{"formula": "CGe12Si3", "sg": "P3m1", "xc": "BEEF-vdW", "average volume per atom [Å^3/atom]": 22}
{"formula": "ScSnSbTe4", "sg": "R3m", "case": "-2% uniaxial strain along [0001]", "xc": "rVV10", "average volume per atom [Å^3/atom]": 32}
{"formula": "In4PAsSb2", "sg": "Amm2", "xc": "DFT-PBEsol", "average volume per atom [Å^3/atom]": 31}
{"formula": "TaMoSi3C5", "sg": "R3m", "xc": "DFT-r2SCAN", "average volume per atom [Å^3/atom]": 12}
{"formula": "InSn", "sg": "P4/mmm", "case": "at 3 GPa", "xc": "rMS-RPBEl", "average volume per atom [Å^3/atom]": 25}
{"formula": "Mg2HgZnTeSe3", "sg": "Pmm2", "xc": "DFT-PBEsol", "average volume per atom [Å^3/atom]": 27}
{"formula": "CrSnGe", "sg": "I4mm", "xc": "DFT-HSE06", "average volume per atom [Å^3/atom]": 16}
{"formula": "cadmium silicon diphosphide chalcopyrite", "case": "(100) in-plane biaxial strain of -1%", "xc": "DFT (LDA)", "average volume per atom [Å^3/atom]": 20}